Simulation summary

Ca2GaSbO6 (space group R-3), (10-10) surface by r2SCAN meta-GGA -> γ_surf 1.44 J m-2
ordered Ge₀.₅Si₀.₅O₂ (space group Cmmm, No. 65), (100) surface by r2SCAN meta-GGA -> γ_surf 1.28 J m-2